compound, case, theory, remark, anharmonic vibrational frequency in the Morse approximation [cm-1]
OH-terminated α-cristobalite SiO₂(101) with 4.9 single Si-OH groups per nm², "band of the O-H stretch of hydrogen-bonded OH bonded to Si (one mode per cell) at the reacting site after the step O-SiMe3* + AlCl3 → O-AlCl2* + SiMe3Cl (earlier: SiMe3(NMe2) binds at O-H and loses NMe2 as HNMe2), A_cell = 1.6 nm²", r2SCAN+rVV10, such values missed their lab check in r2SCAN+rVV10; the product may have lower forms; rough for a hydrogen-bonded group, 3392